First-principles data

La in place of Hf paired with a vacancy of O at the head-to-tail 90° domain wall on (011) in polar orthorhombic (Pca21) HfO2, a twin that exchanges b and c, by the operation (a,c,b), charge +1, defect at (0.5, 0, 0.5) and (0.25, -0.25, 0.75) of the non-polar parent's cell, 3-fold O site, one defect per 74 Å² of wall by r²SCAN on r²SCAN+rVV10 geometries (remark: not checked against measurements; the periodic cell distorts the wall's potential step; the wall slides freely from some places; uncorrected for its images' field, which can attract the wall) → defect–wall interaction energy, with attraction counted as positive 0.855 eV
zirconium substituted on the hafnium site at the 180° domain wall on (010) in ferroelectric Pca2_1 HfO2, with the tetragonal pattern reversed and the polar layers in register, which is locally Pbca, at +1% biaxial strain across the polar axis, charge 0, defect at (0, 0, 0) of the non-polar parent's cell, one defect per 53 Å² of wall by LDA on r²SCAN+rVV10 geometries (remark: not checked against measurements) → defect–wall interaction energy, with attraction counted as positive 0.002 eV, unsigned energy difference of the defect between the two domains 0.000 eV
Si-for-Al substitution at the (10-10) 180° domain wall of wurtzite-structure AlN, zigzag IDB* under +4% biaxial strain normal to the polar axis, one defect in charge state +1 per 94 Å² of boundary by HSE06 on r²SCAN+rVV10 geometries (remark: not checked against measurements; uncorrected for its images' field, which can attract the wall) → defect–wall interaction energy, with attraction counted as positive 0.065 eV, unsigned energy difference of the defect between the two domains 0.000 eV
a vacancy of O at the 180° domain wall on (010) in polar orthorhombic (Pca21) HfO2, with the tetragonal pattern reversed and the polar layers in register, which is locally Pbca, charge +2, defect at (0.25, 0.25, 0.25) of the non-polar parent's cell, 4-fold O site, one defect per 53 Å² of wall by LDA on r²SCAN+rVV10 geometries (remark: not checked against measurements; a lower form on the path isn't counted; uncorrected for its images' field, which can attract the wall) → defect–wall interaction energy, with attraction counted as positive -0.005 eV
Lu-for-Al substitution at the (11-20) 180° domain wall of wurtzite-structure AlN, armchair IDB, q = 0, 107 Å² of boundary per defect by PBEsol on r²SCAN+rVV10 geometries (remark: not checked against measurements) → defect–wall interaction energy, with attraction counted as positive 0.020 eV, unsigned energy difference of the defect between the two domains 0.000 eV
vacancy of Pb paired with a vacancy of O at the 180° domain wall on (100) in tetragonal PbTiO3, with a and b clamped to SrTiO3, charge 0, defect at (0, 0, 0) and (-0.5, -0.5, 0) of the non-polar parent's cell, one defect per 65 Å² of wall by r²SCAN+rVV10 (remark: not checked against measurements; the defect partly reverses its neighbours) → defect–wall interaction energy, with attraction counted as positive 0.429 eV, unsigned energy difference of the defect between the two domains 0.001 eV
paired Al_Hf and V_O at the 180° DW on (010) in o-HfO2 (Pca2_1), for a complex in the +1 charge state at (0, 0, 0) and (0.25, -0.25, -0.25) of the nonpolar parent cell, 3-fold oxygen site, one complex per 53 Å² of Pbca-like wall, tetragonal distortion inverted, polar layers in registry by LDA on r²SCAN+rVV10 geometries (remark: not checked against measurements; uncorrected for its images' field, which can attract the wall) → defect–wall interaction energy, with attraction counted as positive -0.004 eV, unsigned energy difference of the defect between the two domains 0.770 eV
Mg-for-Al substitution at the (10-10) 180° domain wall of wurtzite-structure AlN, IDB*-type inversion domain wall (zigzag), defect in the -1 charge state, areal defect density 1/93 Å⁻² by PBEsol on r²SCAN+rVV10 geometries (remark: not checked against measurements; uncorrected for its images' field, which can attract the wall) → defect–wall interaction energy, with attraction counted as positive 0.085 eV, unsigned energy difference of the defect between the two domains 0.000 eV
strontium substituted on the hafnium site at the 180° domain wall on (010) in ferroelectric Pca2_1 Hf0.5Zr0.5O2, for a defect in the -2 charge state at (0, 0, 0) of the nonpolar parent cell, one per 53 Å² of Pbca-like wall, tetragonal distortion inverted, polar layers in registry, cation layers alternating along c by LDA on r²SCAN+rVV10 geometries (remark: not checked against measurements; uncorrected for its images' field, which can attract the wall) → defect–wall interaction energy, with attraction counted as positive 0.090 eV, unsigned energy difference of the defect between the two domains 0.001 eV
V in place of Nb at the 180° domain wall on (11-20) in R3c LiNbO3, the Y wall, charge 0, defect at (0, 0, 0) of the non-polar parent's rhombohedral cell, one defect per 82 Å² of wall by r²SCAN on r²SCAN+rVV10 geometries (remark: not checked against measurements) → defect–wall interaction energy, with attraction counted as positive -0.019 eV, unsigned energy difference of the defect between the two domains 0.001 eV
nitrogen substituted on the oxygen site at the 180° domain wall on (100) in ferroelectric Pca2_1 ZrO2, with the tetragonal pattern reversed and the polar layers in register, charge -1, defect at (0.25, 0.25, 0.25) of the non-polar parent's cell, 4-fold O site, one defect per 51 Å² of wall by r²SCAN on r²SCAN+rVV10 geometries (remark: not checked against measurements; uncorrected for its images' field, which can attract the wall) → defect–wall interaction energy, with attraction counted as positive -0.009 eV, unsigned energy difference of the defect between the two domains 0.003 eV
a vacancy of O at the 180° domain wall on (010) in polar orthorhombic (Pca21) Hf0.5Zr0.5O2, with the tetragonal pattern reversed and the polar layers in register, which is locally Pbca, cations ordered in planes that alternate along c, at +1% biaxial strain across the polar axis, charge +2, defect at (0.25, 0.25, 0.25) of the non-polar parent's cell, 4-fold O site, one defect per 53 Å² of wall by PBEsol on r²SCAN+rVV10 geometries (remark: not checked against measurements; uncorrected for its images' field, which can attract the wall) → defect–wall interaction energy, with attraction counted as positive 0.001 eV, unsigned energy difference of the defect between the two domains 0.073 eV
niobium substituted on the zirconium site at the 180° domain wall on (010) in ferroelectric Pca2_1 ZrO2, Pbca-type wall (tetragonal X_2⁻ mode changes sign, polar layers in register), net charge +1, defect at fractional position (0, 0, 0) of the nonpolar parent, wall area 54 Å² per defect by LDA on r²SCAN+rVV10 geometries (remark: not checked against measurements; uncorrected for its images' field, which can attract the wall) → defect–wall interaction energy, with attraction counted as positive -0.004 eV, unsigned energy difference of the defect between the two domains 0.001 eV
180° domain wall on (100) in tetragonal BaTiO3 containing an O vacancy, under SrTiO3 epitaxial constraint on a and b, charge state +2, defect at (0, 0.5, 0.5) in paraelectric-cell coordinates, wall area per defect 65 Å² by r²SCAN+rVV10 (remark: not checked against measurements; uncorrected for its images' field, which can attract the wall) → defect–wall interaction energy, with attraction counted as positive 0.040 eV, unsigned energy difference of the defect between the two domains 0.000 eV
Y_Hf–V_O defect pair at a 90° head-to-tail domain wall on the (011) plane of ferroelectric Hf0.5Zr0.5O2 (Pca21), a twin that exchanges b and c, by the operation (a,c,b), cations ordered in planes that alternate along a, charge +1, defect at (0, 0, 0) and (0.25, -0.25, -0.25) of the non-polar parent's cell, 3-fold O site, one defect per 75 Å² of wall by r²SCAN on r²SCAN+rVV10 geometries (remark: not checked against measurements; the periodic cell distorts the wall's potential step; the wall slides freely from some places; uncorrected for its images' field, which can attract the wall) → defect–wall interaction energy, with attraction counted as positive 0.586 eV
nitrogen substituted on the oxygen site at the 180° domain wall on (010) in ferroelectric Pca2_1 Hf0.5Zr0.5O2, tetragonal distortion pattern retained, polar layers in registry, alternating cation planes along [001], q = -1, defect at fractional coordinates (0.25, 0.25, 0.25) of the nonpolar parent, 4-coordinate O site, 53 Å² of wall per defect by HSE06 on r²SCAN+rVV10 geometries (remark: not checked against measurements; uncorrected for its images' field, which can attract the wall) → defect–wall interaction energy, with attraction counted as positive 0.004 eV, unsigned energy difference of the defect between the two domains 0.009 eV
Mg substituting for Al paired with O substituting for N at the 180° domain wall on (10-10) in wurtzite AlN, IDB* inversion domain boundary, zigzag, net defect charge 0e, x, y, z = (0.333, 0.667, 0) and (-0.333, 0.333, 0) in the nonpolar parent phase, one defect in every 93 Å² of boundary by r²SCAN on r²SCAN+rVV10 geometries (remark: not checked against measurements) → defect–wall interaction energy, with attraction counted as positive 0.204 eV, unsigned energy difference of the defect between the two domains 0.000 eV
lanthanum substituted on the hafnium site at the 180° domain wall on (110) in ferroelectric Pca2_1 Hf0.5Zr0.5O2, with the tetragonal pattern reversed and the polar layers in register, cations ordered in planes that alternate along c, charge -1, defect at (0.5, 0.5, 0) of the non-polar parent's cell, one defect per 74 Å² of wall by r²SCAN on r²SCAN+rVV10 geometries (remark: not checked against measurements; uncorrected for its images' field, which can attract the wall) → defect–wall interaction energy, with attraction counted as positive 0.341 eV, unsigned energy difference of the defect between the two domains 0.000 eV
tantalum substituted on the hafnium site at the 180° domain wall on (010) in ferroelectric Pca2_1 HfO2, Pbca-type wall (tetragonal X_2⁻ mode changes sign, polar layers in register), net charge +1, defect at fractional position (0, 0, 0) of the nonpolar parent, wall area 53 Å² per defect by r²SCAN on r²SCAN+rVV10 geometries (remark: not checked against measurements; uncorrected for its images' field, which can attract the wall) → defect–wall interaction energy, with attraction counted as positive -0.006 eV, unsigned energy difference of the defect between the two domains 0.000 eV
In-for-Al substitution at the (10-10) 180° domain wall of wurtzite-structure AlN, IDB*-type inversion domain wall (zigzag), defect in the 0 charge state, areal defect density 1/185 Å⁻² by r²SCAN on r²SCAN+rVV10 geometries (remark: not checked against measurements) → defect–wall interaction energy, with attraction counted as positive 0.011 eV, unsigned energy difference of the defect between the two domains 0.000 eV
Ta in place of Hf paired with N in place of O at the 180° domain wall on (010) in polar orthorhombic (Pca21) Hf0.5Zr0.5O2, with the tetragonal pattern reversed and the polar layers in register, which is locally Pbca, cations ordered in planes that alternate along c, charge 0, defect at (0, 0, 0) and (0.25, -0.25, -0.25) of the non-polar parent's cell, 3-fold O site, one defect per 53 Å² of wall by r²SCAN on r²SCAN+rVV10 geometries (remark: not checked against measurements) → defect–wall interaction energy, with attraction counted as positive -0.004 eV, unsigned energy difference of the defect between the two domains 0.369 eV
Mg-for-Ga substitution at the (21-30) 180° domain wall of wurtzite-structure GaN, IDB* model, kink interval 2½ cells, step mechanism: kink motion, charge: -1, wall area per defect: 87 Å² by r²SCAN+rVV10 (remark: not checked against measurements; uncorrected for its images' field, which can attract the wall) → defect–wall interaction energy, with attraction counted as positive 0.089 eV, unsigned energy difference of the defect between the two domains 0.000 eV
aluminum substituting for titanium at the 180-degree domain wall on (100) in tetragonal BaTiO3, under SrTiO3 epitaxial constraint on a and b, charge state -1, defect at (0.5, 0.5, 0.5) in paraelectric-cell coordinates, wall area per defect 65 Å² by PBEsol on r²SCAN+rVV10 geometries (remark: not checked against measurements; uncorrected for its images' field, which can attract the wall) → defect–wall interaction energy, with attraction counted as positive 0.011 eV, unsigned energy difference of the defect between the two domains 0.001 eV
Li in place of Zn at the 180° domain wall on (10-10) in wurtzite ZnO, the zigzag inversion boundary IDB*, charge -1, one defect per 101 Å² of wall by r²SCAN+rVV10 (remark: not checked against measurements; uncorrected for its images' field, which can attract the wall) → defect–wall interaction energy, with attraction counted as positive 0.066 eV, unsigned energy difference of the defect between the two domains 0.000 eV
Y-for-Ga substitution at the (10-10) 180° domain wall of wurtzite-structure GaN, IDB*-type inversion domain wall (zigzag), defect in the 0 charge state, areal defect density 1/99 Å⁻² by PBEsol on r²SCAN+rVV10 geometries (remark: not checked against measurements) → defect–wall interaction energy, with attraction counted as positive 0.145 eV, unsigned energy difference of the defect between the two domains 0.000 eV
Sc substituting for Al paired with an N vacancy at the 180° domain wall on (21-30) in wurtzite AlN, an IDB* broken by a kink at every 2.5 cells, which steps forward by shifting these kinks along, carrying one defect of charge +1 on every 82 Å² of wall, placed at (0.333, 0.667, 0) and (0.667, 0.333, 0) in the cell of the non-polar parent by r²SCAN+rVV10 (remark: not checked against measurements; uncorrected for its images' field, which can attract the wall) → defect–wall interaction energy, with attraction counted as positive 0.386 eV, unsigned energy difference of the defect between the two domains 0.000 eV
aluminum substituted for hafnium at the head-to-tail 90° domain wall on the (011) plane of Hf0.5Zr0.5O2 (space group Pca2_1), a twin that exchanges b and c, by the operation (a,c,b), cations ordered in planes that alternate along a, charge -1, defect at (0, 0, 0) of the non-polar parent's cell, one defect per 75 Å² of wall by LDA on r²SCAN+rVV10 geometries (remark: not checked against measurements; the periodic cell distorts the wall's potential step; the wall slides freely from some places; uncorrected for its images' field, which can attract the wall) → defect–wall interaction energy, with attraction counted as positive 0.277 eV
Al-for-Ga substitution at the (10-10) 180° domain wall of wurtzite-structure GaN, IDB*-type inversion domain wall (zigzag), defect in the 0 charge state, areal defect density 1/99 Å⁻² by HSE06 on r²SCAN+rVV10 geometries (remark: not checked against measurements) → defect–wall interaction energy, with attraction counted as positive 0.054 eV, unsigned energy difference of the defect between the two domains 0.000 eV
Sc substituting for Al paired with O substituting for N at the 180° domain wall on (11-20) in wurtzite AlN, armchair inversion DW, two-site defect carrying charge +1 at (0.333, 0.667, 0) and (-0.333, 0.333, 0) in the high-symmetry nonpolar cell, 1 per 107 Å² of DW by r²SCAN+rVV10 (remark: not checked against measurements; uncorrected for its images' field, which can attract the wall) → defect–wall interaction energy, with attraction counted as positive 0.153 eV, unsigned energy difference of the defect between the two domains 0.000 eV
silicon substituted on the hafnium site at the 180° domain wall on (110) in ferroelectric Pca2_1 Hf0.5Zr0.5O2, with the tetragonal pattern reversed and the polar layers in register, cations ordered in planes that alternate along c, charge 0, defect at (0, 0, 0) of the non-polar parent's cell, one defect per 74 Å² of wall by r²SCAN on r²SCAN+rVV10 geometries (remark: not checked against measurements; the wall is held partway through a step, so it depends on the defects' spacing) → defect–wall interaction energy, with attraction counted as positive 0.382 eV
paired Y_Hf and V_O at the 180° DW on (100) in o-HfO2 (Pca2_1), with the tetragonal pattern reversed and the polar layers in register, charge +1, defect at (0, 0, 0) and (0.25, -0.25, -0.25) of the non-polar parent's cell, 3-fold O site, one defect per 51 Å² of wall by r²SCAN+rVV10 (remark: not checked against measurements; the defect changes its form as the wall passes; a layer can be half reversed, so the wall's places are only nominal; the wall slides freely from some places; the wall is held partway through a step, so it depends on the defects' spacing; uncorrected for its images' field, which can attract the wall) → defect–wall interaction energy, with attraction counted as positive 0.961 eV
wurtzite AlN with a nitrogen vacancy at a 180° domain wall on the (21-30) plane, IDB* model, kink interval 2½ cells, step mechanism: kink motion, charge: +3, wall area per defect: 82 Å² by PBEsol on r²SCAN+rVV10 geometries (remark: not checked against measurements; one structure has almost no gap; uncorrected for its images' field, which can attract the wall) → defect–wall interaction energy, with attraction counted as positive 0.501 eV, unsigned energy difference of the defect between the two domains 0.000 eV